DFT results

We ran PBEsol on HSE06 geometries on the Sn_{Ge}–Vac_{Si} pair in zincblende SiGe (an ordered alloy, charge -1, spin 1/2, about Cs symmetry, nucleus: Sn with 3 Si at 2.73 Å and 3 Ge at 2.94 to 3.02 Å, part of the defect, 3.02 Å from the atom with the most spin) (remark: sensitive to the k-mesh) and found that its net unpaired spin inside the atomic Voronoi polyhedron is 0.013 electrons. When the Sc_{Hf}–H_{i} pair in monoclinic hafnia (charge +1, spin 1/2, about C1 symmetry, nucleus: Sc with 7 O at 2.10 to 2.27 Å and 1 H at 2.27 Å, part of the defect, 2.27 Å from the atom with the most spin) is calculated with r2SCAN on HSE06 geometries, the net unpaired spin inside the atomic Voronoi polyhedron is -0.010 electrons. When Mn on Ga's site next to Sn on Ga's site in wurtzite GaN (space group P63mc) (charge +1, spin 2, about C1 symmetry, nucleus: Sn with 4 N at 2.02 to 2.05 Å, part of the defect, 3.27 Å from the atom with the most spin) is calculated with DFT-HSE06, the net unpaired spin inside the atomic Voronoi polyhedron is 0.008 electrons, the l = 0 projected spin population in the atom's PAW sphere is 0.003 electrons, the p contribution to the site's PAW-sphere spin magnetisation is 0.003 electrons, the d-projected spin magnetization within the atom's PAW sphere is 0.004 electrons and the f component of the site's PAW-sphere spin magnetisation is 0.001 electrons. When the Ti_{Al}–Zr_{Al} pair in wurtzite aluminum nitride (space group No. 186) (charge -1, spin 1/2, about Cs symmetry, nucleus: N with 3 Al at 1.87 to 1.89 Å, 1 Ti at 2.09 Å and 1 Zr at 2.59 Å, 2.59 Å from the atom with the most spin) is calculated with r2SCAN on HSE06 geometries (remark: the ground state is unsure), the net unpaired spin inside the atomic Voronoi polyhedron is 0.046 electrons. When a complex of antisite C on the Si sublattice and vanadium at the Si position in 4H-silicon carbide (space group No. 186) (4H polytype, charge -1, spin 1, on the quasi-cubic site of Si and the quasi-cubic site of Si, about C1 symmetry, nucleus: V with 4 C at 2.01 to 2.05 Å, part of the defect and with the most spin) is calculated with r2SCAN on HSE06 geometries, the net unpaired spin inside the atomic Voronoi polyhedron is 1.799 electrons. We ran DD-PBE0 on HSE06 geometries on the Ta_{Hf}–H_{i} pair in HZO (HfZrO4) (space group No. 7) (polar orthorhombic phase, Hf and Zr in alternate (001) planes, charge +1, spin 1/2, about C1 symmetry, nucleus: Hf with 7 O at 2.08 to 2.21 Å and 1 H at 2.44 Å, 3.85 Å from the atom with the most spin) (remark: this charge is never the stable one) and found that its net unpaired spin inside the atomic Voronoi polyhedron is 0.005 electrons. We ran PBEsol on HSE06 geometries on Zn_{Y} in C-type yttria (charge +1, spin 1, on the Y site with 6 O at a mean 2.28 Å, about C2 symmetry, nucleus: Y with 6 O at 2.24 to 2.33 Å, 2.26 Å from the atom with the most spin, mean of 2 alike) (remark: a lower, rearranged state exists) and found that its net unpaired spin inside the atomic Voronoi polyhedron is -0.011 electrons. When the N_{O}–P_{Si} pair in tetragonal hafnium silicate (HfSiO4) (space group No. 141) (charge +1, spin 1/2, about Cs symmetry, nucleus: P with 3 O at 1.54 Å and 1 N at 1.63 Å, part of the defect, 1.63 Å from the atom with the most spin) is calculated with r2SCAN on HSE06 geometries, the net unpaired spin inside the atomic Voronoi polyhedron is 0.009 electrons.